Computed values

According to PBEsol, ordered Mg$_{0.2}$Hg$_{0.8}$S$_{0.8}$Se$_{0.2}$ (space group #44) (remark: without LO-TO splitting) has a top zone-centre optical mode of 344 cm⁻¹. At the MACE-MPA-0 (machine-learned potential) level, K2CdGeTe4 (space group I-42m) (remark: without LO-TO splitting) shows a top zone-centre optical mode of 194 cm⁻¹. At the PET-OMat-S (machine-learned potential) level, ordered Ca$_{0.5}$Sr$_{0.5}$ZnSn (space group #164) (remark: without LO-TO splitting) shows a top zone-centre optical mode of 184 cm⁻¹. At the LDA level, hexagonal lanthanum oxysulfide (space group #164) (+1.5% isotropic strain within the (0001) plane) (remark: without LO-TO splitting) shows a top zone-centre optical mode of 422 cm⁻¹. According to GFN1-xTB (tight binding), Nb6Re (space group R-3) (remark: without LO-TO splitting) has a top zone-centre optical mode of 182 cm⁻¹. At the SevenNet-0 (machine-learned potential) level, Ir$_{2}$V (space group #63) (remark: without LO-TO splitting) shows a top zone-centre optical mode of 251 cm⁻¹. According to SevenNet-0 (machine-learned potential), In$_{2}$CuPd$_{3}$ (space group #156) (remark: without LO-TO splitting) has a top zone-centre optical mode of 205 cm⁻¹. According to PET-OMAD-S (machine-learned potential), Al5PAs4 (space group R-3m) (remark: without LO-TO splitting) has a top zone-centre optical mode of 316 cm⁻¹. At the PET-OMat-S (machine-learned potential) level, MnZn$_{2}$O$_{3}$ (space group #164) (remark: without LO-TO splitting) shows a top zone-centre optical mode of 485 cm⁻¹. According to r²SCAN, NiFe$_{2}$W (space group #123) (remark: without LO-TO splitting) has a top zone-centre optical mode of 278 cm⁻¹. At the LDA level, ZnPbTe$_{2}$ (space group #160) (+1% isotropic strain within the (0001) plane) (remark: without LO-TO splitting) shows a top zone-centre optical mode of 208 cm⁻¹. At the PET-OMAD-S (machine-learned potential) level, Sn$_{3}$Cu$_{4}$Au$_{2}$ (space group #12) (remark: without LO-TO splitting) shows a top zone-centre optical mode of 230 cm⁻¹. At the rVV10 level, C$_{6}$H$_{3}$I$_{3}$ (space group #19) (pressurized to 1.5 GPa) (remark: without LO-TO splitting) shows a top zone-centre optical mode of 3108 cm⁻¹. According to PET-OMat-S (machine-learned potential), MnSc$_{6}$GeN (space group #216) (remark: without LO-TO splitting) has a top zone-centre optical mode of 484 cm⁻¹. According to PET-OMat-S (machine-learned potential), Cr$_{10}$W (space group #12) (remark: without LO-TO splitting) has a top zone-centre optical mode of 340 cm⁻¹. At the PET-OMat-S (machine-learned potential) level, MnCo$_{3}$Fe$_{4}$ (space group #47) (remark: without LO-TO splitting) shows a top zone-centre optical mode of 275 cm⁻¹. At the PBEsol level, SnAgPd$_{2}$ (space group #123) (remark: without LO-TO splitting) shows a top zone-centre optical mode of 189 cm⁻¹. According to N12, BaCaPb (space group P4/nmm) (remark: without LO-TO splitting) has a top zone-centre optical mode of 182 cm⁻¹. At the r2SCAN+D3(BJ) level, C2H9N11O8 (space group C2/c) (at 1 GPa) (remark: without LO-TO splitting) shows a top zone-centre optical mode of 3615 cm⁻¹. According to MACE-MPA-0 (machine-learned potential), ordered Ag$_{2}$Se$_{0.5}$S$_{0.5}$ (space group #166) (remark: without LO-TO splitting) has a top zone-centre optical mode of 210 cm⁻¹. According to HSE06, AlPd$_{6}$Mg (space group #123) (remark: without LO-TO splitting) has a top zone-centre optical mode of 246 cm⁻¹. According to MACE-MPA-0 (machine-learned potential), Na2CuAsO4 (space group P1) (remark: doubtful; without LO-TO splitting) has a top zone-centre optical mode of 712 cm⁻¹. According to PBEsol, V5AgC2 (space group Immm) (remark: without LO-TO splitting) has a top zone-centre optical mode of 684 cm⁻¹. According to SevenNet-l3i5 (machine-learned potential), Nb3Co4Ge4 (space group Immm) (remark: without LO-TO splitting) has a top zone-centre optical mode of 319 cm⁻¹. At the SevenNet-0 (machine-learned potential) level, KLiNb2S6 (space group R3) (remark: without LO-TO splitting) shows a top zone-centre optical mode of 385 cm⁻¹. At the HSE06 level, AgMn$_{2}$Hf$_{3}$ (space group #123) (remark: without LO-TO splitting) shows a top zone-centre optical mode of 275 cm⁻¹. According to PBEsol, GaCdTiMg (space group #47) (remark: without LO-TO splitting) has a top zone-centre optical mode of 301 cm⁻¹. At the MACE-MPA-0 (machine-learned potential) level, TiCoCu (space group P4/nmm) (remark: without LO-TO splitting) shows a top zone-centre optical mode of 254 cm⁻¹. According to PBEsol, Zr$_{2}$BiNaO$_{6}$ (space group #12) (remark: without LO-TO splitting) has a top zone-centre optical mode of 746 cm⁻¹. According to MACE-MPA-0 (machine-learned potential), Zn$_{6}$CdTe$_{7}$ (space group #160) (remark: without LO-TO splitting) has a top zone-centre optical mode of 180 cm⁻¹. At the PET-MAD-S 1.6 (machine-learned potential) level, Pt$_{10}$SnTiP$_{2}$ (space group #139) (remark: without LO-TO splitting) shows a top zone-centre optical mode of 326 cm⁻¹. According to r2SCAN+D3(BJ), GePBr (space group #186) (pressurized to 1 GPa) (remark: without LO-TO splitting) has a top zone-centre optical mode of 364 cm⁻¹.